Calculated properties

| formula | symmetry | method | average distance from Sb to its 4 nearest neighbors [angstrom] | average distance from As to its 4 nearest neighbors [angstrom] |
|---|---|---|---|---|
| monoclinic In2GaAl3Sb5As | Cm, no. 8 | r2SCAN meta-GGA | 2.719 | 2.574 |